Computed values

With r2SCAN+rVV10, we obtain for the band of the antisymmetric C-H stretch of CH3 bonded to Al (8 modes per cell) at the reacting site after the step O-SiMe3* + Al2Me6 → O-Al2Me5* + SiMe4 (earlier: SiMe3(NMe2) binds at O-H and loses NMe2 as HNMe2) on α-cristobalite SiO2(101) slab bearing 4.9 single silanols (≡Si-OH) per square nanometer of surface (simulation cell of 1.6 nm²) (remark: not checked against measurements; the product may have lower forms) a surface-normal component of the infrared intensity per cell of 38 km/mol.

Calculations on the band of the bend of OH bonded to two Al and Zn (the 3rd highest in wavenumber of 3 such; 2 modes per cell) at the reacting site after the step O-SiMe3* + ZnEt2 → O-ZnEt* + SiMe3Et (earlier: SiMe3(NMe2) binds at O-H and loses NMe2 as HNMe2) on hydroxylated alpha-Al2O3 (0001) carrying 15.3 × 10¹⁴ bridging OH/cm² (simulation cell of 1.4 nm²) with r2SCAN+rVV10 (remark: not checked against measurements; the product may have lower forms) yield a surface-normal component of the infrared intensity per cell of 88 km/mol.

With PBEsol, we obtain for the band of the rock of CH3 bonded to Si (mixed with the antisymmetric Si-C stretch of CH3 bonded to Si; the 2nd highest in wavenumber of 3 such; 2 modes per cell) at the reacting site after the step SiHMe3 → SiMe3* + H* on clean Ir(111) (simulation cell of 1.0 nm²) (remark: not checked against measurements; the product may have lower forms) a surface-normal component of the infrared intensity per cell of 0.0 km/mol.

Calculations on the band of the wag of NH2 bonded to two Mo (mixed with the twist of NH2 bonded to two Mo; the higher in wavenumber of 2 such; one mode per cell) at the reacting site after the step N2H4 → NH2* + NH2* (N2H4 dissociates at its N-N bond) on clean Mo(110) (simulation cell of 1.1 nm²) with PBEsol (remark: not checked against measurements; the product may have lower forms) yield a surface-normal component of the infrared intensity per cell of 0.2 km/mol.